Computed values

Task: estimate the r²SCAN result for scheelite calcium wolframate.
Answer: electron Fröhlich coupling constant 5.31, Eb (electron polaron) 340 meV, Frohlich coupling strength for holes 4.91, h⁺ polaron binding energy 313 meV and effective LO phonon energy ħω_LO 59 meV

Task: estimate the r2SCAN+rVV10 and r2SCAN result for silicon monotelluride (space group Cmc2₁, no. 36).
Answer: electron Fröhlich coupling constant 0.238, Eb (electron polaron) 3.9 meV, effective mass of the electron polaron 0.24 m_0 and effective LO phonon energy ħω_LO 15 meV

Q: What does r²SCAN give for CaZn₂Si₂O₇·H₂O (space group Aea2, no. 41)?
A: The electron Fröhlich coupling constant is 2.36, the Eb (electron polaron) is 146 meV, the effective mass of the electron polaron is 0.72 m_0 and the effective LO phonon energy ħω_LO is 60 meV.

Q: What does r2SCAN+rVV10 and r2SCAN give for Sr₂ZnAsP (space group Cmc2₁, no. 36)?
A: The electron Fröhlich coupling constant is 0.597, the Eb (electron polaron) is 15 meV, the effective mass of the electron polaron is 0.21 m_0, the Frohlich coupling strength for holes is 0.929, the h⁺ polaron binding energy is 24 meV and the hole polaron effective mass is 0.41 m_0.